| crystal | symmetry | system | theory | average volume per atom [Å^3/atom] |
|---|---|---|---|---|
| CsGeSbI6 | P312 | under 4 GPa | PBEsol | 38.1 |
| CdAlGaSe3Te | P1 | - | r2SCAN | 27.9 |
| ZrTaSi | I4/mmm | - | r2SCAN | 18.1 |
| Cr6PdPtN2 | Fm-3m | - | HSE06 | 10.9 |
| FeNi3Al4 | P4/mmm | -2.4% biaxial strain in the (100) plane | rev-vdW-DF2 | 11.6 |
| YAgSe2 | C2/m | - | r2SCAN | 26.2 |
| WNi3 | Pm-3m | - | r2SCAN | 11.8 |
| VOCl2Br | C2/m | - | HSE06+D3(BJ) | 20.8 |